First-principles data

formula  symmetry  system  theory  remark  result
Pb₅CdSe₃S₃  No. 123  -  rev-vdW-DF2  -  volume per atom 27.0 Å^3/atom
YGeTaO6  P-31c  -  PBEsol  doubtful  orientationally averaged effective hole mass (harmonic average) 1.497 m₀
Fr₂AsOF₅  No. 107  -  HSE06  -  volume per atom 22.7 Å^3/atom
Mg8TiSi3S16  Pm  -  MACE-MPA-0+D3(BJ) (machine-learned potential)  -  ΔH_f -1.32 eV per atom
Al₅As₄Sb  No. 44  +2.4% isotropic strain within the (001) plane  PBEsol  -  strain energy per atom 8.177 meV/atom; direction-averaged in-plane stress σ_ip (positive for tension) 2.231 GPa
Au4Cu4Ge  I4/mmm  -  HSE06  -  ΔH_f 0.01 eV per atom
PtNi₃Si₂  No. 187  external pressure of 3 GPa  PBEsol  -  volume per atom 11.6 Å^3/atom
Zr₄B₂SbS  No. 187  -  r2SCAN  -  ΔH_f -1.09 eV per atom
CoRhAs₂  No. 26  -  PET-OMat-S (machine-learned potential)  without LO-TO splitting  highest Γ-point phonon frequency 274 cm⁻¹
PbHgSe₂  No. 38  external pressure of 4 GPa  rMS-RPBEl  -  N(E) within ~0.2 eV of E_F 0.291 states/eV per atom; mean magnitude of the group velocity on the Fermi surface 4.882 10⁵ m/s
CoAg4Ni3  Pm  -  EAM (force field)  -  Hill shear modulus 34.49 GPa; Young's modulus E in the Hill approximation 94.60 GPa; largest normal-mode wavenumber at the simulation cell's Brillouin-zone center 244.4 cm⁻¹; Poisson's ratio (Voigt–Reuss–Hill average) 0.371; polycrystalline longitudinal sound velocity 4.201 km s⁻¹; shear sound speed (polycrystalline) 1.901 km s⁻¹
CFN  No. 107  -  SevenNet-0+D3(BJ) (machine-learned potential)  -  lowest zone-center optical phonon frequency (negative if imaginary) 187.6 cm⁻¹
Pb₃CdTe₄  No. 38  -  HSE06  -  calculated bandgap 0.75 eV
HfPd₂Al  No. 194  -  HSE06  -  N(E) within ~0.2 eV of E_F 0.393 states/eV per atom
Mo₄SeTe₇  No. 156  -2.4% isotropic strain within the (0001) plane  LDA  -  orientationally averaged effective hole mass (harmonic average) 0.749 m₀; strain energy per atom 16.10 meV/atom; direction-averaged in-plane stress σ_ip (positive for tension) -4.643 GPa
Hf₃Nb₂O₁₀  No. 166  -  PET-OMat-S (machine-learned potential)  -  bulk elastic modulus 245 GPa